{"compound": "orthorhombic HfGeTe4", "space_group": "Cmc2_1, orthorhombic", "method": "r2SCAN+rVV10", "calculated Kane energy of the transition across the least direct gap [eV]": 0.04, "calculated height of the onset of absorption above the band gap [eV]": 0.42}
{"compound": "tetragonal Cs3In5Ga4", "space_group": "I-4m2, tetragonal", "method": "r2SCAN", "calculated Kane energy of the transition across the least direct gap [eV]": 1.90, "calculated height of the onset of absorption above the band gap [eV]": 0.20}
{"compound": "Na4ZnPBr3", "space_group": "P63/mmc", "system": "gap: HSE06, wavelength: 589, thickness: 500", "method": "r2SCAN", "calculated Kane energy of the transition across the least direct gap [eV]": 8.52}
{"compound": "Li2CaTi2N4", "space_group": "I41/acd", "method": "r2SCAN", "calculated Kane energy of the transition across the least direct gap [eV]": 0.09}
{"compound": "monoclinic Li2TiS3", "space_group": "C2/c, monoclinic", "method": "r2SCAN+rVV10", "calculated Kane energy of the transition across the least direct gap [eV]": 0.12, "calculated height of the onset of absorption above the band gap [eV]": 0.42}
{"compound": "rhombohedral Na5As2H", "space_group": "R3m, rhombohedral", "method": "r2SCAN", "calculated Kane energy of the transition across the least direct gap [eV]": 3.63, "calculated height of the onset of absorption above the band gap [eV]": 0.06}
{"compound": "cubic AcAlO3", "space_group": "Pm-3m, cubic", "method": "r2SCAN", "calculated Kane energy of the transition across the least direct gap [eV]": 0.00}
{"compound": "rhombohedral CaAl2P2", "space_group": "R-3m, rhombohedral", "method": "r2SCAN", "calculated Kane energy of the transition across the least direct gap [eV]": 0.40}
{"compound": "RbNbS3", "space_group": "Cmc21", "system": "gap: HSE06, wavelength: 589, thickness: 500", "method": "r2SCAN", "calculated Kane energy of the transition across the least direct gap [eV]": 0.00}
{"compound": "tetragonal Na2HgO2", "space_group": "I4/mmm, tetragonal", "method": "r2SCAN+rVV10", "calculated Kane energy of the transition across the least direct gap [eV]": 0.00}
{"compound": "cotunnite-type SnCl2", "space_group": "Pnma, orthorhombic", "method": "r2SCAN+rVV10", "calculated Kane energy of the transition across the least direct gap [eV]": 0.49}
{"compound": "monoclinic BaTeS3", "space_group": "P2_1/m, monoclinic", "method": "r2SCAN", "calculated Kane energy of the transition across the least direct gap [eV]": 0.00}
{"compound": "trigonal KGeSiH", "space_group": "P3m1, trigonal", "method": "r2SCAN", "calculated Kane energy of the transition across the least direct gap [eV]": 9.01, "calculated height of the onset of absorption above the band gap [eV]": 0.14}
{"compound": "monoclinic RaTeI", "space_group": "C2/m, monoclinic", "method": "r2SCAN+rVV10", "calculated Kane energy of the transition across the least direct gap [eV]": 0.15}
{"compound": "tetragonal MgGeAs2", "space_group": "I-42d, tetragonal", "method": "r2SCAN", "calculated Kane energy of the transition across the least direct gap [eV]": 4.31, "calculated height of the onset of absorption above the band gap [eV]": 0.23}
{"compound": "rhombohedral HfZrO2Se2", "space_group": "R3, rhombohedral", "system": "gap: G0W0, wavelength: 589, thickness: 500", "method": "r2SCAN", "calculated Kane energy of the transition across the least direct gap [eV]": 0.02}
{"compound": "orthorhombic SrInPO4", "space_group": "Pnma, orthorhombic", "method": "r2SCAN+rVV10", "calculated Kane energy of the transition across the least direct gap [eV]": 2.90}
{"compound": "orthorhombic K2Zn3SiAs4", "space_group": "C222, orthorhombic", "method": "r2SCAN", "calculated Kane energy of the transition across the least direct gap [eV]": 0.09, "calculated height of the onset of absorption above the band gap [eV]": 0.74}
{"compound": "ZnSc2Se4", "space_group": "Pnma", "system": "gap: G0W0, wavelength: 589, thickness: 500", "method": "r2SCAN", "calculated Kane energy of the transition across the least direct gap [eV]": 0.05}
{"compound": "K4CdP2", "space_group": "R-3m", "method": "r2SCAN+rVV10", "calculated Kane energy of the transition across the least direct gap [eV]": 0.00, "calculated height of the onset of absorption above the band gap [eV]": 0.70}
{"compound": "rhombohedral ScInS3", "space_group": "R-3, rhombohedral", "method": "r2SCAN+rVV10", "calculated Kane energy of the transition across the least direct gap [eV]": 0.30, "calculated height of the onset of absorption above the band gap [eV]": 0.29}
{"compound": "half-Heusler LiAlSi", "method": "r2SCAN", "calculated Kane energy of the transition across the least direct gap [eV]": 8.21}
{"compound": "MgZn2BN3", "space_group": "P63mc", "method": "r2SCAN+rVV10", "calculated Kane energy of the transition across the least direct gap [eV]": 0.00}
{"compound": "SrAl2P2", "space_group": "P63/mmc", "method": "r2SCAN", "calculated Kane energy of the transition across the least direct gap [eV]": 4.98}